Within DFT-PBE, AsGdTe (P6̄2m, No. 189) is found to have a heat of formation of -0.81 eV per atom.
Within DFT-r2SCAN, Al₃Sn₇ (C2/m, No. 12) is found to have a calculated density of 4.96 g cm⁻³, a cohesion energy of 3.28 eV per atom and a DOS(E_F) of 0.15 per eV per atom.
Within DFT-r2SCAN, Ca₂GeRh₂ (Fdd2, No. 43) is found to have a calculated density of 5.71 g cm⁻³, a formation energy with respect to competing phases of 13 meV atom⁻¹, a cohesion energy of 4.48 eV per atom and a DOS(E_F) of 0.41 per eV per atom.
CLu₂Sb (P6₃/mmc, No. 194) was studied in DFT-r2SCAN, where its mean atomic volume equals 20.2 Å3/atom.
ordered CsRb₀.₅Li₀.₅S (P2₁/m, No. 11) was studied in DFT-HSE06, where its computed energy band gap equals 3.10 eV.
Within r2SCAN+U+rVV10, CoFO₃Sr₂ (Fmm2, No. 42) is found to have a calculated density of 5.31 g cm⁻³ and a formation energy with respect to competing phases of 29 meV atom⁻¹.
Ti3O5 (Cmc21) was studied in r2SCAN+U, where its heat of formation equals -3.22 eV per atom. Experiment gives Ti3O5 (C2/m) a formation enthalpy of -588 kcal/mol, or -3.19 eV/atom (298 K).
scheelite-type scandium(III) phosphate was studied in DD-r2SCANH, where its lowest direct band-to-band transition energy minus band gap in DD-r2SCANH equals 0.12 eV.